Simulation summary

When Cr(SO₄)F in P1̄, triclinic is calculated with r2SCAN+U, the isochoric specific heat at 298 K is 0.677 J/(g K).
When CsAlO₂ in Fd3̄m, cubic is calculated with r2SCAN, the isochoric specific heat at 298 K is 0.397 J/(g K).